| Formula | Space group | System | Theory | Remark | Result |
|---|---|---|---|---|---|
| Sr3AgSbO6 | R-3c | at 300 K | r2SCAN | - | frequency at which the normalised accumulated lattice thermal conductivity for 100 nm crystallites reaches 50% 77 1/cm; frequency at which the normalised accumulated lattice thermal conductivity for 100 nm crystallites reaches 90% 225 1/cm |
| LiAlB14 | Imma | holes | r2SCAN+SOC | - | S (900 K, doping 1e+18 cm⁻³) 710 uV/K; S (900 K, doping 1e+19 cm⁻³) 513 uV/K; S (900 K, doping 1e+20 cm⁻³) 320 uV/K; S (900 K, doping 1e+21 cm⁻³) 146 uV/K |
| BaGa2O4 | Ama2 | - | r2SCAN | - | static ε_r 13.2 |
| GeSi3 | P-4m2 | - | r2SCAN | signs depend on the cell's orientation | e15 component of the piezoelectric stress tensor -0.02 C m⁻²; e31 component of the piezoelectric stress tensor -0.02 C m⁻² |
| VO2 (vanadium dioxide) | P-1 | at 600 K | r2SCAN+U | - | a-axis κ_ph within one 100 nm crystallite 2.1 W/mK; intragrain lattice thermal conductivity along b for a grain size of 100 nm 2.8 W/mK; single-grain lattice thermal conductivity κ_l (c axis, 100 nm grain) 2.5 W/mK |
| Hf4AlAs | I422 | - | PBEsol+SOC | - | temperature coefficient of resistivity at room temperature 0.35 % per K; resistivity ρ at T = 77 K 5.9 μΩ-cm; 8 nm wire resistivity at room temperature along the best of three axes 40 μΩ-cm; current-weighted carrier mean free path ℓ (300 K) 9.1 nm; Drude scattering time τ at room temperature 19 fs; electronic thermal conductivity κ_e at room temperature estimated using the Wiedemann-Franz law 22 W/mK |
| Sr2TaN3 | Cmc21 | - | r2SCAN | signs depend on the cell's orientation | e15 component of the piezoelectric stress tensor 0.20 C m⁻²; e24 component of the piezoelectric stress tensor 0.12 C m⁻²; e31 component of the piezoelectric stress tensor 0.44 C m⁻²; e32 component of the piezoelectric stress tensor 0.50 C m⁻²; e33 component of the piezoelectric stress tensor -1.06 C m⁻² |
| monoclinic aluminum niobate | C2/m | - | r2SCAN | - | bandgap temperature coefficient dE_g/dT at room temperature -0.53 meV/K; zero-point renormalization of the band gap -664 meV; ΔE_g at room temperature relative to the static-lattice gap -741 meV; ΔE_g (0 K → 300 K) -77 meV; isotropic average of the electronic dielectric tensor 3.90 |
| BaAgAuGeSe4 | C2 | holes | r2SCAN+SOC | The undoped crystal's own electrons and holes change the coefficient by 10 μV/K or more up to 10¹⁸ per cm³ at 600 K and up to 10¹⁹ at 900 K, and the second set's often at heavier doping and lower temperature too. Those values hang on the gap, and on giving electrons and holes the same relaxation time. r2SCAN usually makes a gap too narrow. HSE06 gives these bands a gap of 0.81 eV | S (900 K, doping 1e+18 cm⁻³) 77 uV/K; S (900 K, doping 1e+19 cm⁻³) 247 uV/K; S (900 K, doping 1e+20 cm⁻³) 151 uV/K |
| eta-carbide Mo6Ni6C | - | - | r2SCAN | without LO-TO splitting | highest phonon wavenumber at q = 0 (without LO–TO splitting) 568 1/cm |
| Tm(OH)2Cl | P21/m | holes | r2SCAN+SOC | - | S (900 K, doping 1e+18 cm⁻³) 747 uV/K; S (900 K, doping 1e+19 cm⁻³) 549 uV/K; S (900 K, doping 1e+20 cm⁻³) 353 uV/K; S (900 K, doping 1e+21 cm⁻³) 175 uV/K |
| Ba8As5F | I-4 | n-type conduction | r2SCAN+SOC | The undoped crystal's own electrons and holes change the coefficient by 10 μV/K or more up to 10¹⁸ per cm³ at 900 K, and the second set's often at heavier doping and lower temperature too. Those values hang on the gap, and on giving electrons and holes the same relaxation time. r2SCAN usually makes a gap too narrow. HSE06 gives these bands a gap of 1.40 eV | S (900 K, doping 1e+18 cm⁻³) -583 uV/K; S (900 K, doping 1e+19 cm⁻³) -396 uV/K; S (900 K, doping 1e+20 cm⁻³) -213 uV/K; S (900 K, doping 1e+21 cm⁻³) -81 uV/K |
| GaAlO3 | Pna21 | - | r2SCAN | - | V/N 9.5 A^3/atom |
| berlinite (aluminum phosphate) | - | n-type conduction | HSE06+SOC | - | S (300 K, doping 1e+18 cm⁻³) -405 uV/K; S (300 K, doping 1e+19 cm⁻³) -214 uV/K; S (300 K, doping 1e+20 cm⁻³) -70 uV/K |
| Mg3MnSe4 | Pmn21 | - | r2SCAN+rVV10 | - | P_s 51.1 μC cm⁻²; switching energy barrier ΔE (upper limit) 45.8 meV per atom; upper bound on the polar well depth -16.5 meV per atom; upper bound on the theoretical polarization switching field 20.0 MV/cm; nonpolar reference energy per atom above the polar state 38.8 meV per atom |
| celestine (strontium sulfate) | - | holes | HSE06+SOC | - | maximum PF/τ at room temperature 12 ×10¹⁰ W/(m K² s); maximum PF/τ at 600 K 17 ×10¹⁰ W/(m K² s); maximum PF/τ at 900 K 18 ×10¹⁰ W/(m K² s) |